formula; space group; method; remark; ΔE_mix vs. Pm-3m LiAg and Pm-3m CaAg [meV atom⁻¹]
Ag3CaLi2; P-3m1; PBE; doubtful: the cell and its end members may not have kept one structure; 25.51